TaAg [Cmmm] by DFT (PBE) => E_form 0.35 eV/atom
W3NbGeSi7 [Cm] by DFT (r2SCAN) => E_form -0.29 eV/atom
Li2AgF3 [P-3m1] by DFT (PBE) => E_form -2.28 eV/atom
18H-SiC [P3m1] by PET-OMat-S (machine-learned potential) => E_form -0.26 eV/atom; vs lab value: SiC (phase not stated): formation enthalpy -0.338 eV/atom (298 K, marked uncertain)